DFT results

We ran r²SCAN+rVV10 on Yb₂Cu₃(TeO₃)₄Cl₄ [P1̄] and found that its volume is 16 Å³/atom.

When 237Np Mössbauer spectroscopy of lithium lead neptunium chloride (LiPbNpCl₆) [P3̄1c] is calculated with DFT (r2SCAN), the isomer shift against NpAl2 (Np) is 29 mm/s.

When Sr₃Cu₄Ga₄ intermetallic [I4̄3m] is calculated with DFT (r2SCAN), the states at the Fermi level per eV per atom of its element (Sr 4d) is 0.66, the states at the Fermi level per eV per atom of its element (Cu 3d) is 0.18, the states at the Fermi level per eV per atom of its element (Ga 4s) is 0.027 and the states at the Fermi level per eV per atom of its element (Ga 4p) is 0.74.

When K2NaTcO4 [I-4] is calculated with DFT (r2SCAN), the field gradient Vzz (Na) is 0.71 ×10²¹ V/m², the field gradient's asymmetry (Na) is 0.00, the quadrupole coupling size (Na) is 1.78 MHz, the highest NQR line (Na) is 0.889 MHz, the field gradient Vzz (Tc) is 3.88 ×10²¹ V/m² and the field gradient's asymmetry (Tc) is 0.00.

We ran hybrid DFT (HSE06) on cesium holmium bromide (Cs₃Ho₂Br₉) [R3̄c] (remark: 4f levels left out) and found that its calculated least direct gap is 5.21 eV.

We ran DFT (r2SCAN) on CsSiH₅ [Imma] and found that its volume is 15 Å³/atom.

We ran hybrid DFT (HSE06) on NdMoBO₆ [P2₁/c] (remark: 4f levels left out) and found that its calculated band gap is 5.0 eV.

We ran r²SCAN+rVV10 on Pd3PtSe8 [R-3m] and found that its plasma frequency is 1.51 eV, its rms Fermi velocity is 3.33 ×10⁵ m/s, its resistivity times mean free path is 73.8 ×10⁻¹⁶ Ω m², its lowest plasma frequency is 1.47 eV, its highest plasma frequency is 1.59 eV and its resistivity times mean free path along best axis is 64.1 ×10⁻¹⁶ Ω m².

When BiIn2CrO6 [R3] is calculated with r²SCAN+U, the electron mass (in the ab plane) is 1.2 m_e and the electron mass (along c) is 0.99 m_e.

When cesium dysprosium zinc telluride (CsDyZnTe₃) [Cmcm] is calculated with r²SCAN+rVV10, the field gradient Vzz (Cs) is 3.66 ×10²¹ V/m², the field gradient's asymmetry (Cs) is 0.40, the quadrupole coupling size (Cs) is 0.303 MHz, the highest NQR line (Cs) is 0.064 MHz, the field gradient Vzz (Zn) is -2.69 ×10²¹ V/m² and the field gradient's asymmetry (Zn) is 0.54.

When scandium niobium silicide (Sc₂Nb₃Si₄) [Pnma] is calculated with DFT (r2SCAN), the volume is 17 Å³/atom.

We ran hybrid DFT (HSE06) on zinc nickel fluoride (ZnNiF₅) [P2₁/c] and found that its calculated band gap is 3.2 eV.

When lanthanum iridium sulfide (La₂IrS₅) [Pbam] is calculated with DFT (r2SCAN), the formation energy is -1.7 eV/atom.

When TaRhGa2 [P4/mmm] is calculated with DFT (r2SCAN), the bulk modulus is 191 GPa.

When K6Br5F [C2/m] is calculated with r²SCAN+rVV10, the formation energy is -2.1 eV/atom.

When Nb₃Mo₃AlSn intermetallic [R3] is calculated with DFT (r2SCAN), the elastic constant (C11) is 319 GPa, the elastic constant (C12) is 132 GPa, the elastic constant (C13) is 145 GPa, the elastic constant (C33) is 309 GPa, the elastic constant (C44) is 108 GPa and the elastic constant (C14) is 22.6 GPa.

We ran DFT (r2SCAN) on IrCuAu [P4/nmm] and found that its interband ε2 (0.5 eV) is 73, its interband ε2 (0.75 eV) is 67, its interband ε2 (1 eV) is 61, its interband ε2 (1.25 eV) is 61, its interband ε2 (1.5 eV) is 49 and its interband ε2 (2 eV) is 27.

When C₁₄H₁₃N₃O [P2₁] is calculated with r²SCAN+rVV10, the electron mass (along a) is 5.2 m_e, the electron mass (along b) is 7.4 m_e and the electron mass (normal to the ab plane) is 18 m_e.

We ran DFT (r2SCAN) on zircon-type ScPO4 [I41/amd] and found that its formation energy is -3.2 eV/atom.

When Li2CeCoO4 [I-42m] is calculated with hybrid DFT (HSE06), the calculated least direct gap is 2.51 eV.

When magnesium manganese titanium sulfide (Mg₂MnTi₃S₈) [R3̄m] is calculated with DFT (r2SCAN), the nearest neighbours (Mg–S) is 2.41 Å, the nearest neighbours (Ti–S) is 2.47 Å and the nearest neighbours (Mn–S) is 2.54 Å.

When zirconium nickel antimonide (Zr₅NiSb₉) [P4/n] is calculated with DFT (r2SCAN), the states at the Fermi level is 0.39 per eV per atom.

When cobalt zinc aluminum boride (Co₅ZnAl₂B₂) [P4/mbm] is calculated with DFT (r2SCAN), the quadrupole coupling size (Al) is 2.16 MHz, the highest NQR line (Al) is 0.597 MHz, the field gradient Vzz (B) is 0.53 ×10²¹ V/m², the field gradient's asymmetry (B) is 0.98, the quadrupole coupling size (B) is 0.517 MHz and the highest NQR line (B) is 0.297 MHz.

We ran DFT (r2SCAN) on Mg₃Pd₂In₄ intermetallic [C2/m] and found that its interband ε2 (3 eV) is 8.1 and its interband ε2 (5 eV) is 3.6.